Computed values

MnPtPdNi in Pmmm by GGA-PBE => cell volume per atom 14 Å3/atom